compound & space group & functional & ε$_{2}$^inter(0.5 eV) & ε$_{2}$^inter(0.75 eV) & ε$_{2}$^inter(1 eV) & ε$_{2}$^inter(1.25 eV) & ε$_{2}$^inter(1.5 eV) & ε$_{2}$^inter(2 eV) \\
\hline
LaScSi$_{3}$ & Cmcm & r2SCAN & 73 & 46 & 39 & 31 & 27 & 19 \\